DFT results

PET-OMAD-S (machine-learned potential) run on Ba1 Rh2 Sn1 (R-3m), ε_[0001] = -1.5%, uniaxial finished: total energy per atom referenced to zero strain = 1.379 meV atom⁻¹, uniaxial normal stress (compression negative) = -1.226 GPa
PET-OMat-S (machine-learned potential) run on Pd1 Rh1 Ti4 (P4/mmm), -2% isotropic strain within the (001) plane finished: total energy per atom referenced to zero strain = 6.261 meV atom⁻¹, mean in-plane normal stress in the tension-positive convention = -2.809 GPa
DFT (r2SCAN) run on Al2 N1 P1 (Pmn21), -1.5% isotropic strain within the (001) plane finished: total energy per atom referenced to zero strain = 6.843 meV atom⁻¹, mean in-plane normal stress in the tension-positive convention = -5.032 GPa
DFT (PBEsol) run on O6 Sb2 Sn1 Sr1 (R3), ε_[0001] = +4.5%, uniaxial finished: total energy per atom referenced to zero strain = 2.236 meV atom⁻¹, uniaxial normal stress (compression negative) = 0.997 GPa
DFT (r2SCAN) run on ordered CdS0.75Se0.25 (I4/mmm), ε_[100] = +1%, uniaxial finished: total energy per atom referenced to zero strain = 0.644 meV atom⁻¹, uniaxial normal stress (compression negative) = 0.970 GPa
PET-OMat-S (machine-learned potential) run on Ca5 Nb1 O6 (C2/m), ε_[100] = -1.2%, uniaxial finished: total energy per atom referenced to zero strain = 1.093 meV atom⁻¹, uniaxial normal stress (compression negative) = -2.145 GPa
optB88-vdW run on Cd1 La3 O1 (Pm-3m), ε_[110] = -1%, uniaxial finished: total energy per atom referenced to zero strain = 0.739 meV atom⁻¹, uniaxial normal stress (compression negative) = -0.944 GPa
mBEEF run on beta-cristobalite silica (I-42d), ε_[100] = +2%, uniaxial finished: total energy per atom referenced to zero strain = 0.949 meV atom⁻¹, uniaxial normal stress (compression negative) = 1.486 GPa